DFT results

formula; symmetry; case; theory; remark; result; observed
SnGe2SeTe2; P3m1; neutral antisite selenium on the germanium sublattice (Se_{Ge}) (next to 6 Te), 24-atom supercell, elemental reference states; DFT-LDA; doubtful; formation enthalpy 1.18 eV; -
Cu4Mn2SnPtS8; Amm2; -; DFT (PBEsol); -; E_form -0.34 eV/atom; -
zirconium titanium silicide (ZrTiSi2); Pmn2_1; (100) facet, film thickness 7.4 Å; DFT (PBEsol); -; surface energy 2.08 J/m²; -
lanthanum scandium tantalum oxide (LaScTa2O8); C222; -; DFT (PBEsol); -; calculated Eg 2.49 eV; -
WMo3S5Se3; Cm; chromium replacing molybdenum (Cr_{Mo}) (site 1 of 3), 1/6 substitution; PBE+D3(BJ); doubtful; substitutional energy 0.73 eV; -
beta-SbO2; C2/c; -; DFT (PBE); doubtful: it includes the strain energy of another functional's geometry; E_form -1.27 eV/atom; Sb2O4 (phase not stated): formation enthalpy -895 kJ/mol (298 K)
magnesium mercury zinc telluride (MgHgZnTe3); Imm2; -; MACE-MPA-0 (machine-learned potential); -; V/N 33.8 Å^3/atom; -
tantalum titanium silicide (TaTi3Si4); Pmmm; neutral titanium monovacancy (V_{Ti}) (site 1 of 3), 32-atom simulation cell; DFT (PBE); -; average DOS within approximately ±0.4 eV of the Fermi level 0.586 states/eV per atom; -
gallium(II) sulfide (GaS); -; two-dimensional (2D) nanosheet; HSE06@PBE; -; ionization potential (IP) 6.71 eV; -
In3GaTeSe3; P3m1; As substituting for Te, 1 in 4; PBE+D3(BJ); doubtful: the moment doesn't fit the electron count, so bands are partly filled on this k-mesh; "cell spin magnetic moment 0.555 Bohr magnetons; maximum site-projected spin moment 0.036 Bohr magnetons"; -
SnSi4C5; Cm; neutral silicon monovacancy (V_{Si}) (site 4 of 4), 30-atom simulation cell; revPBE+D3(BJ); -; "cell spin magnetic moment 2.014 Bohr magnetons; maximum site-projected spin moment 0.333 Bohr magnetons"; -
β-silicon nitride; -; neutral nitrogen monovacancy (V_{N}) (site 2 of 2), 42-atom host supercell, Si-rich regime; DFT-LDA; doubtful: it includes the strain energy of another functional's geometry; formation enthalpy 3.66 eV; -